Computed values

According to LDA on PBEsol geometries, randomly placed Ni atoms on Cu sites in Cu (Fm-3m) (5.8 per 100 lattice sites) has a g(E_F), electronic density of states per atom at the Fermi level of 0.32 states/(eV atom).

At the r2SCAN meta-GGA level, a Ga atom (with a share of the trapped electrons; neighbours O at 1.89, 1.92 and 1.95 Å; nearest metal Ga at 2.46 Å; 4.03 Å from the defect) at interstitial H (charge -1; as a hydroxyl; nearest metals In at 2.7 Å, In at 2.9 Å, Ga at 3.1 Å, Ga at 3.2 Å and In at 3.2 Å) in amorphous In-Ga-Zn oxide (In:Ga:Zn = 1:2:1) (remark: a learned potential made the glass; metals trap two of the electrons, and in HSE06 such forms are almost never as stable as charge +1; includes a lasting rearrangement of the glass) shows an additional s electron count in the atom's sphere compared with its defect-free value of 0.10.

According to r2SCAN meta-GGA, the substitutional-interstitial Mo-N pair (Mo on the Ru site) in Ru (P6₃/mmc, No. 194) (96-site supercell, pair separation 2.02 Å, 4 common host neighbors, N coordinated by 5 Ru) has a d_min(N-Ru) of 1.99 Å.

According to optB88-vdW//rev-vdW-DF2, F abstraction from ZrF₄* by adsorbed Al(CH₃CH(CH₂)CH₃)2, giving Al(CH₃CH(CH₂)CH₃)2F* and ZrF₃*, on D023-structured ZrAl₃(110) with Al termination (remark: the same calculation in rev-vdW-DF2 missed its lab check; the saddle has no imaginary mode on a rigid slab) has a barrier height from the separately adsorbed reactants of 0.89 eV.